Calculated properties

| compound | space group | case | theory | result |
|---|---|---|---|---|
| Sr2NbO4 | I4/mmm | +1% uniaxial strain along [110] | DFT-PBEsol | density of states N(E) averaged over approximately E_F ± 0.2 eV 0.401 states/eV per atom; E_strain 0.602 meV/atom; σ_uniaxial (tensile > 0) 1.300 GPa |
| NiIr₄Si₂ | R3̄m | (0001) in-plane biaxial strain of +3% | rev-vdW-DF2 | density of states N(E) averaged over approximately E_F ± 0.2 eV 0.638 states/eV per atom |
| MoC | Cmcm | with the lattice vectors of MoB | r²SCAN-L | density of states N(E) averaged over approximately E_F ± 0.2 eV 0.485 states/eV per atom; average Fermi velocity 5.201 10⁵ m/s |
| SnGaCa₂ | Amm2 | - | DFT-r2SCAN | density of states N(E) averaged over approximately E_F ± 0.2 eV 0.287 states/eV per atom; average Fermi velocity 4.801 10⁵ m/s; direction-averaged Drude plasma frequency 2.555 eV; directionally averaged resistivity–mean free path product 41.06 10⁻¹⁶ Ω m² |
| AlCuNiMo | F4̄3m | with the lattice vectors of TiNiCuAl | DFT-r2SCAN | density of states N(E) averaged over approximately E_F ± 0.2 eV 0.646 states/eV per atom; average Fermi velocity 2.422 10⁵ m/s; spin polarization ratio near the Fermi energy 50.81 %; largest atomic spin magnetic moment 1.111 μ_B |
| Ni2B | I4/mcm | +1% biaxial strain in the (001) plane | optB88-vdW | density of states N(E) averaged over approximately E_F ± 0.2 eV 0.637 states/eV per atom |
| Zn₂Cu₃Sr | P6/mmm | with the lattice vectors of SrRh₃Zn₂ | DFT-PBEsol | density of states N(E) averaged over approximately E_F ± 0.2 eV 0.358 states/eV per atom; direction-averaged Drude plasma frequency 6.464 eV; basal-plane Drude plasma energy ħω_p 5.353 eV; c-axis unscreened plasma energy 8.248 eV; directionally averaged resistivity–mean free path product 10.93 10⁻¹⁶ Ω m²; in-plane ρλ product 14.81 10⁻¹⁶ Ω m² |
| Ni₅TiP | P4/mmm | - | DFT-PBEsol | density of states N(E) averaged over approximately E_F ± 0.2 eV 0.526 states/eV per atom; modulus of rigidity (Hill average) 80.09 GPa; Hill-averaged Young's modulus 213.3 GPa; single-crystal elastic constant C11 295.6 GPa; single-crystal elastic constant C12 174.8 GPa; single-crystal elastic constant C13 166.0 GPa |
| CuNiRhZr | Pmmm | uniaxial strain ε = +1.5% along [001] | rSCAN | density of states N(E) averaged over approximately E_F ± 0.2 eV 0.257 states/eV per atom; average Fermi velocity 3.335 10⁵ m/s |
| Zr2N | R-3m | - | DFT-PBEsol | density of states N(E) averaged over approximately E_F ± 0.2 eV 0.680 states/eV per atom; average Fermi velocity 4.012 10⁵ m/s; direction-averaged Drude plasma frequency 4.632 eV; basal-plane Drude plasma energy ħω_p 4.550 eV; c-axis unscreened plasma energy 4.792 eV; directionally averaged resistivity–mean free path product 10.41 10⁻¹⁶ Ω m² |
| V₃S₂ | I4/mmm | under 1.5 GPa | DFT (LDA) | density of states N(E) averaged over approximately E_F ± 0.2 eV 0.696 states/eV per atom |
| AgTa₃ | Pm3̄n | - | HSE12 | density of states N(E) averaged over approximately E_F ± 0.2 eV 1.096 states/eV per atom |